finite-field PBEsol gives those unreacted O-H bonds that were held in place (3 per cell) around the step O-H* + SiMe3Cl → O-SiMe2Cl* + CH4 on Q³ α-cristobalite SiO₂(101) surface (4.9 SiOH nm⁻²) (A_cell = 1.6 nm²) (remark: not checked against measurements; the product may have lower forms; each bond is taken as a local mode) a total infrared stretching intensity after the reaction step, polarised perpendicular to the surface of 27 km/mol.